Computed values

1. MgAg$_{2}$GeSe$_{4}$ (space group I$\bar{4}$2m): GGA-PBEsol heat of formation -0.4 eV/atom
2. K$_{2}$TlGaSe$_{6}$ (space group Cm): HSE06 hybrid DFT atomic volume 31 Å³/atom
3. CaAl$_{2}$Se$_{4}$ (space group I$\bar{4}$): HSE06 hybrid DFT atomic volume 27 Å³/atom
4. MgZrIrCu (space group F$\bar{4}$3m): MS2 density of states within about 0.2 eV of the Fermi energy 0.642 states/eV per atom, average Fermi velocity 4.297 10⁵ m/s
5. AgAuIn2Bi2 (space group F222): vdW-DF-C09 heat of formation 0.0 eV/atom
6. Mn$_{3}$Pb (space group P6$_{3}$/mmc): HSE12s atomic volume 21 Å³/atom
7. ordered MgSe$_{0.25}$Te$_{0.75}$ (space group I$\bar{4}$2m): r2SCAN+D4 average ε$_{∞}$ 4.822, directionally averaged long-wavelength refractive index 2.196, birefringence (n$_{e}$ − n$_{o}$) 0.004
8. wurtzite MgTe (space group P63mc): r2SCAN meta-GGA static dielectric constant 7; vs lab value: static permittivity = 6.1 (β, wurtzite)
9. BaWSe$_{4}$ (space group I4$_{1}$/amd), (001)-plane biaxial strain: +2%: AM05 computed band gap 1.1 eV
10. TaHfCN (space group R3m): HISS computed band gap 0.0 eV
11. PbSr$_{3}$S$_{4}$ (space group P4/mmm): SevenNet-l3i5 (machine-learned potential) atomic volume 28 Å³/atom
12. BiSbOSe2 (space group Cmc21): HSE06 hybrid DFT computed band gap 0.9 eV
13. MgNbPt$_{2}$ (space group P4/mmm): GGA-PBEsol (remark: doubtful) density of states within about 0.2 eV of the Fermi energy 0.403 states/eV per atom, average Fermi velocity 5.907 10⁵ m/s
14. ordered Ge$_{0.25}$Sn$_{0.625}$Si$_{0.125}$ (space group Cmm2), (001)-plane biaxial strain: +3%: HSE06 hybrid DFT computed band gap 0.0 eV
15. NbCu$_{3}$ (space group I4/mmm): HSEsol density of states within about 0.2 eV of the Fermi energy 0.243 states/eV per atom, average Fermi velocity 5.777 10⁵ m/s
16. ordered PtSi$_{0.75}$Ge$_{0.25}$ (space group Pm): SevenNet-0 (machine-learned potential) lowest optical phonon frequency at Γ (imaginary shown as negative) -28.21 cm^-1
17. In$_{4}$PNSb$_{2}$ (space group R3m): DFT-LDA heat of formation 0.1 eV/atom
18. GaAlB$_{2}$N$_{4}$ (space group R3m): MACE-MPA-0 (machine-learned potential) compression modulus 253 GPa
19. Hf2InN (space group R3m): revTPSS heat of formation -1.1 eV/atom
20. SrYAg$_{2}$ (space group P4/mmm): r2SCAN meta-GGA (remark: doubtful: the average over energy may be far from the value at the Fermi level itself, and can even change the other way) density of states within about 0.2 eV of the Fermi energy 0.772 states/eV per atom
21. ordered Sn$_{2}$Se$_{1.5}$S$_{1.5}$ (space group P2/m): r2SCAN+rVV10 computed band gap 0.0 eV
22. A15 Ta$_{3}$Si (space group Pm$\bar{3}$n): AM05 computed band gap 0.0 eV; vs lab value: band gap = 0 eV (A15, a metal, no gap)
23. BaTa$_{2}$O$_{6}$ (barium metatantalate) (space group P4/mmm): r2SCAN+rVV10 computed band gap 2.7 eV; vs lab value: BaTa2O6 (orthorhombic): band gap = 4.1 eV
24. Tl2ZrF6 (space group P-3m1), at 7.5 GPa: r2SCAN meta-GGA cell length a 5.847 angstrom, c-axis length 4.512 angstrom, volumetric mass density 7.632 g/cc, mean NN distance 2.152 angstrom, distance from fluorine to the closest atom in its first coordination shell 2.001 angstrom, maximum first-shell bond length around fluorine 2.001 angstrom